DFT results

Calculations on BHCl2(ads) → BHCl(ads) + Cl(ads) on the Ru(0001) surface with rev-vdW-DF2 yield a B-Cl bond length in the transition state (breaking bond) of 2.17 Å, an abs(ν_imag) at the TS, rigid slab of 162 cm-1, a q_ads(TS), net Bader charge of -0.49 e and a zero-point vibrational energy correction to the forward reaction barrier of -0.02 eV.
Calculations on BH2Cl(ads) → BH2(ads) + Cl(ads) on the W(110) surface with rev-vdW-DF2 yield a B-Cl bond length in the transition state (breaking bond) of 2.29 Å, an abs(ν_imag) at the TS, rigid slab of 239 cm-1, a q_ads(TS), net Bader charge of -0.98 e and a zero-point vibrational energy correction to the forward reaction barrier of -0.05 eV.